First-principles data

## SiO2:N on Si(110), Si dangling bond (backed by three Si, a centre of the Pb family) near the interface, 0.8 Å into the Si from interface 1
r2SCAN results
remark: one site in one model; one charge is only metastable; the same calculation in HSE06 failed its lab check
E_t − E_v (+1/0), Si: -0.11 eV